DFT results

Crystal & Space group & System & Functional & Nearest-neighbour distance of N in the bulk, charge state +1 [angstrom] & q_Löwdin(N), bulk, defect charge +1 [e] \\
\hline
SiC & P63mc & N on C's site at the Si core of the basal 30° Shockley partial, 4H polytype, Burgers vector 1/3⟨1-100⟩, line along ⟨11-20⟩, glide plane (0001), core structure: glide set, with its core atoms paired along the line, one defect per 12.3 Å of line & r²SCAN & 1.91 & -0.87 \\